First-principles data

Crystal  Symmetry  System  experiment  Functional  Remark  Result
HfMoAs$_2$ (hafnium molybdenum arsenide)  Imm2, #44  -  -  PBE  doubtful: the average over energy may be far from the value at the Fermi level itself, and can even change the other way  D(E) averaged from about 0.4 eV below to about 0.4 eV above E$_F$ 0.273 states/eV per atom
WMoSe4  Pmma  sheet, 4 layers  -  PBE+D3(BJ)  -  energy of cleavage 0.60 J/m^2
boron nitride  -  neutral boron vacancy (V$_{B}$) in a sheet, 32-atom cell  -  RPBE  -  E$_{vac}$ − E$_{CBM}$ 5.66 eV
thorium diantimonide  P4/nmm, #129  -  -  PET-MAD-S 1.6 (machine-learned potential)  -  formation energy per atom -0.94 eV/atom
Pt$_3$S$_5$Se  P3m1, #156  neutral sulfur on the selenium site (S$_{Se}$), 36-atom cell, from the pure elements  -  PET-OMAD-S (machine-learned potential)  doubtful: it includes the strain energy of another functional's geometry  formation enthalpy -0.11 eV
NaTaO3  R3c  -  NaTaO3 (perovskite): band gap 4.0 eV (undoped photocatalyst)  PBEsol  -  calculated E$_g$ 2.80 eV
GeSi4C  P3m1  Al substituting for Ge, 1 in 4  -  RPBE  doubtful: it includes the strain energy of another functional's geometry  substitution energy 0.01 eV
Si6GeC5  P31m  neutral Si-on-C antisite (site 2 of 2), 36-atom cell, from the pure elements  -  r2SCAN  -  formation enthalpy 2.28 eV